DFT results

ordered PbGe0.5Si2.5 (Cm, no. 8)
functional: r2SCAN
remark: doubtful
density of electronic states g(E) within roughly 0.2 eV on either side of the Fermi level: 0.066 states/eV per atom

beta-InSe, at 1.5 gigapascals
functional: PBE+D3(BJ)
mean atomic volume: 27.9 Å^3/atom